Calculated properties

We ran DFT (r2SCAN) on LaPbSbO6 [P312, No. 149] (under 10 GPa) and found that its frequency of the lowest Γ-point optical mode (negative values denote imaginary frequencies) is 53.75 cm-1, its average high-frequency dielectric constant is 4.074, its long-wavelength index of refraction (isotropic average) is 2.018 and its optical anisotropy Δn (ne − no) is -0.142.